crystal & symmetry & theory & remark & formation energy [eV/atom] \\
\hline
BaBr6CsKMn & No. 156 & SCAN+rVV10 & doubtful: it includes the strain energy of another functional's geometry & -2.0 \\
Al2Ga3InN6 & No. 8 & r²SCAN & - & -0.8 \\
O4SiSn & No. 65 & vdW-DF2 & doubtful: it includes the strain energy of another functional's geometry & -1.9 \\
AgCSc2 & No. 166 & mBEEF & - & -0.5 \\
Al3As2Ga2InP4 & No. 5 & GGA-PBEsol & - & -0.4 \\
SrZn3 & R-3m & vdW-DF-cx & - & -0.2 \\
Al9NbTaTi & No. 42 & GGA-PBEsol & - & -0.4 \\
As2PSc6Se3 & No. 12 & BEEF-vdW & - & -1.5 \\
Al4AsP3 & No. 38 & r²SCAN & - & -0.7 \\
CaSiTe4Zn & No. 82 & LAK & - & -0.6 \\
CoHO2 & No. 36 & optPBE-vdW & - & -1.2 \\
Ca2Co3FeSi4 & No. 21 & rVV10 & - & -0.5 \\
AgAlTa & No. 129 & optB86b-vdW & - & -0.1 \\
MgS3Se3Zn5 & No. 156 & r²SCAN & - & -1.0 \\
CuPt4 & No. 139 & optB88-vdW & - & -0.1 \\
ZrTiW4Mo6 & C2/m & GGA-PBEsol & - & -0.1 \\
SSbZr2 & No. 160 & optB86b-vdW & - & -1.2 \\
CdHgMgSe3 & No. 44 & r²SCAN & - & -0.8 \\
CHf3N2 & No. 164 & RPA@r2SCAN & - & -1.6 \\
Ni2Ta & No. 191 & r²SCAN & - & -0.1 \\
LiPtSnY & No. 216 & r²SCAN & - & -1.0 \\
GeLi2SSe3Th & No. 6 & revTPSS & doubtful: it includes the strain energy of another functional's geometry & -1.3 \\
SiGeN2 & Pmn21 & r2SCAN+D3(BJ) & - & -0.6 \\
Ag2HgPbS2Te2 & No. 42 & GGA-PBEsol & - & -0.1 \\
Cu2InPd & No. 123 & DFT-LDA & - & -0.2 \\
Br3I2In5 & No. 12 & DFT-LDA & - & -0.8 \\
V2W & No. 227 & PET-OMAD-S (machine-learned potential) & - & 0.0 \\
GaO3Y & No. 161 & GGA-PBEsol & - & -2.8 \\
BeCd2S3 & No. 36 & SG4 & doubtful: it includes the strain energy of another functional's geometry & -0.7 \\
AuInMg2Se4 & No. 8 & optB88-vdW & doubtful: it includes the strain energy of another functional's geometry & -0.8 \\
FNa3O4 & No. 139 & GGA-PBEsol & - & -1.2 \\
MgCd2Ti3Ru3Ir3 & Imm2 & MACE-MPA-0 (machine-learned potential) & - & -0.4 \\